{"formula": "Nb1 S8 Sb1 Sr4", "sg": "C2/m, No. 12", "xc": "DFT (PBE)", "mean distance from the Sr site to its 9 nearest neighbours [Å]": 3.368}